Simulation summary

Crystal  Case  Theory  Remark  Result
monoclinic P21/c ZrO<sub>2</sub>  epitaxially strained to the (011) plane of the polar phase at +3% biaxial strain, in its own lowest-energy orientation  r²SCAN+rVV10  -  effective coordination number (ECN) of Zr 6.7; mean bond length around Zr 2.146 Å; effective coordination number (ECN) of O 3.4; mean bond length around O 2.143 Å
CaZrO<sub>3</sub> crystallized in a perovskite lattice  film orientation: (001), biaxial strain: +3%, space group: Cc, No. 9  r²SCAN+rVV10  not checked against measurements  ECN of Zr 5.8; largest deviation of Zr from its ideal lattice site 0.22 Å; largest deviation of O from its ideal lattice site 0.60 Å
ZrO<sub>2</sub> in the polar orthorhombic phase (space group Pca2_1, No. 29) with uncompensated V_O on 6.25% of O sites  fully relaxed Zr<sub>32</sub>O<sub>60</sub> supercell  r²SCAN+rVV10  -  effective coordination number (ECN) of Zr 6.3; mean bond length around Zr 2.141 Å; effective coordination number (ECN) of O 3.4; mean bond length around O 2.139 Å
tetragonal HfO<sub>2</sub> in P42/nmc with Zr on 25% of cation sites, dopants filling adjacent cation planes in sequence, normal to c of the polar phase  fully relaxed Hf<sub>24</sub>Zr<sub>8</sub>O<sub>64</sub> supercell  r²SCAN+rVV10  -  effective coordination number (ECN) of Zr 6.8; mean bond length around Zr 2.158 Å; effective coordination number (ECN) of Hf 6.6; mean bond length around Hf 2.139 Å; effective coordination number (ECN) of O 3.3; mean bond length around O 2.144 Å